Calculated properties

- Ir4PdB4 [P-1]: r²SCAN shortest B–B distance 1.84 Å, minimum iridium–boron bond distance d_min 2.02 Å, minimum palladium–boron bond distance d_min 2.28 Å